First-principles data

[DFT-r2SCAN] Nb₆InSb (Pm3̄): bare intraband plasma frequency ħω_p = 3.38 eV, solar absorptance of an opaque sample = 39 %, luminous transmittance of a 10 nm thick film = 19 %, average imaginary part of the interband relative permittivity (800–2500 nm) = 49